Computed values

compound, space group, system, method, remark, result
4-atom Ni cluster on θ-TaN(0001) with a full layer of NH in the sites of the next N, -, "lowest-energy structure found, unreacted with the surface", r²SCAN+rVV10, this method missed its lab check; rests on an intact structure that is metastable against reacting with the surface; the program warned about an electronic state; the slab's magnetism may be an artefact; an idealized termination, energy to detach one atom as an isolated adatom -0.28 eV
gallium monoarsenide, "F-43m, No. 216", "interstitial Zn at the As-core 90° Lomer dislocation, Burgers vector 1/2⟨110⟩, line along ⟨110⟩, glide plane (001), core structure: 5/7 ring, one defect per 16.0 Å of line", DFT-r2SCAN, not checked against measurements; the crystal between the cell's cores is strongly sheared, "transition level above the bulk valence band (+2/0, in the bulk) 0.55 eV"
monoclinic gallium sesquioxide, -, "Mg_Ga–Ge_Ga pair, charge +1, spin 1/2, on the Ga site with 4 O at a mean 1.84 Å and the Ga site with 6 O at a mean 2.00 Å, about C1 symmetry, nucleus: O with 2 Ga at 1.90 Å and 1 Mg at 2.10 Å, with the most spin", DFT-HSE06, -, net p spin on the atom (in its PAW sphere) 0.486 electrons
gaseous MoH3Cl, -, -, PW6B95-D3(BJ)//ωB97X-D3(BJ), "the singlet is spin-contaminated, so the true gap may be twice this", energy of the singlet relative to the triplet 40.9 kJ/mol
intermediate of the gas-phase ligand exchange MoCp2Cl2 + Al(CH3)3 → Mo(CH3)Cp2Cl + Al(CH3)2Cl, -, "singlet, whose only reacting bonds are the old Al-C and the new Al-Cl, off the path", r²SCAN-D4//ωB97X-D3(BJ), not checked against measurements; spin-contaminated, enthalpy at 298 K relative to the separated reactants 2.4 kJ/mol
ordered In0.5Ga0.5As, -, "struck Ga lattice atom, ZB with CuAu ordering, 4 As nearest neighbours, 144-atom cell, 0 K, PKA direction ~3° off [001], 55° off the nearest-neighbour bond, straight-line miss distance 1.9 Å at the As atom 4.6 Å ahead, single run at 14.3 eV", r²SCAN molecular dynamics, -, "number of vacant As sites left 0.00; number of vacant Ga sites left 1; number of vacant In sites left 0.00; number of atoms left out of place (interstitial, shifted or on another element's site) 1; number of atoms that took a like atom's site 1; final distance of the struck atom from its site 5.7 Å"
TiAlN2, I41/amd, "B trapped at a vacancy of Ti, B next to 3 N, one Al atom moved from its own site to a site of Ti", RPBE on rescaled r²SCAN geometries, "not checked against measurements; the lone vacancy reconstructs, with one Al atom moved from its own site to a site of Ti", "binding energy of interstitial B to the vacancy (positive if they attract, without zero-point energy) 3.60 eV; binding energy of interstitial B to the vacancy (positive if they attract, with zero-point energy from r2SCAN) 3.61 eV"
vitreous Al3O3N, -, "reaction Al-O + HBr → Al-Br + H-O of one molecule with one Al-O bond, one typical site, r(Al–O) = 1.84 Å, CN of attacked Al = 4 O + 1 N, CN of leaving O = 3 Al, θ(Al–O–Al) = 95°, 122° from the reacting bond", transition-state theory on r²SCAN+rVV10, not checked against measurements; a learned potential made the glass; other bonds change too; may be several orders of magnitude too high; the search is unsure in glasses with a metal; the attacked bond doesn't fully break; no tunnelling or back reaction, "log10 of the rate constant in s⁻¹ (once the molecule is beside the bond, 25 °C) 6.5; log10 of the rate per bond in s⁻¹ (in equilibrium with the gas at 1 bar, 25 °C) -68.5"
a 3-atom In cluster on bare C54-TiSi2(001), -, "lowest form found, unreacted with the surface", RPBE, "the same calculation in r2SCAN+rVV10 missed its lab check; rests on an intact structure that is metastable against reacting with the surface; the thin slab distorts; the surface is metastable, as it has a lower form", binding energy per atom against isolated adatoms (positive if bound) 0.12 eV; energy to detach one atom as an isolated adatom -0.02 eV; binding energy per atom against free atoms (positive if bound) 2.03 eV
diamond cubic Si, Fd-3m, "S on Si's site next to Sb on Si's site, charge 0, spin 1/2, about C3v symmetry, nucleus: Si with 1 S at 2.31 Å and 3 Si at 2.33 to 2.35 Å, with the most spin, mean of 3 alike", r²SCAN on HSE06 geometries, the cell is far too small for this state, net spin on the atom (in its Voronoi cell) 0.091 electrons
bare (110)-oriented W, -, "band of the rock of CH3 bonded to Si (mixed with the rock of CH3 bonded to Si and W; the lower in wavenumber of 2 such; one mode per cell) at the reacting site after the step SiMe3(NMe2) → SiMe3* + NMe2*, A_cell = 1.1 nm²", r²SCAN+rVV10, such values missed their lab check in r2SCAN+rVV10; the product may have lower forms, harmonic wavenumber 723 cm-1; harmonic wavenumber with D in place of H 535 cm-1
substitutional Co at an Al site of the coincidence interface joining Al-terminated θ-phase CuAl2(001) to N-terminated WC-structured TaN(0001), -, "one solute per 1.08 nm² of interface, lattice-matched at 3:15 surface cells with a 15° twist, mismatch strain of 0.1% and -3.7% taken up by TaN", DFT-r2SCAN, "not checked against measurements; an idealized interface, with no sites tried inside the TaN; may depend strongly on the coverage; the conductor would break within itself first; the fracture surfaces are metastable", free-surface segregation energy from a substitutional site in bulk CuAl2 (negative if bound) (solute on the CuAl2 fracture surface) -1.92 eV
O vacancy with added H and F near the interface of Al2O3 on GaN(0001), -, "0.8 Å into amorphous Al2O3 from interface 1 (Ga face, (0001), of GaN)", TASK, one site in one model; a metastable level in HSE06; the same calculation in HSE06 missed its lab check, transition level above valence band of GaN (+2/+1) 3.08 eV; transition level above valence band of GaN (+1/0) 0.60 eV
w-aluminium nitride, -, "Au_Al defect, overall spin moment 1 μB when the defect charge is -1, 0 μB when it is -2", DFT-HSE06, such values missed their lab check, emission width at 0 K (electron capture at charge -1) 0.43 eV
"amorphous multicomponent oxide with In, Ga and Zn cations in a mole ratio of 1:4:1", -, "O atom (neighbours Ga at 1.82 Å (which has 4 O), Ga at 1.87 Å (4 O), Ga at 2.19 Å (5 O); 2.62 Å from the defect) at an O vacancy (charge +2; the missing O was bonded to 2 Ga and 1 Zn; nearest metals Ga at 1.6 Å, Ga at 2.4 Å, Zn at 2.7 Å, Ga at 3.0 Å and Ga at 3.5 Å)", DFT-r2SCAN, such values missed their lab check; a learned potential made the glass; includes a lasting rearrangement of the glass, quadrupole coupling C_Q of ¹⁷O 6.08 MHz; field-gradient asymmetry η 0.18
"Ti-doped t-Hf0.25Zr0.75O2 (P42/nmc, 3.12% Ti on cation sites)", -, "fully relaxed, single Zr24Hf7TiO64 SQS", r²SCAN+rVV10, not checked against measurements, shortest edge of the pseudocubic cell 5.068 Å; middle edge of the pseudocubic cell 5.069 Å; longest edge of the pseudocubic cell 5.195 Å